Calculated properties

With r2SCAN0, we obtain for Al7P2AsSb4 [R3m, No. 160] a theoretical band gap of 1.9 eV.
Calculations on CoAuAg2O4 [Pm, No. 6] (fixed Na2AuCoO4 cell) with r2SCANh (remark: doubtful) yield a theoretical band gap of 2.0 eV.
With GW (G0W0 from r2SCAN), we obtain for Zr3HfSSe7 [P3m1, No. 156] a theoretical band gap of 1.2 eV.
With LDA, we obtain for SnHfO4 [Cmmm, No. 65] ((001) plane strained biaxially by -4.5%, remaining dimensions unchanged) a theoretical band gap of 2.7 eV.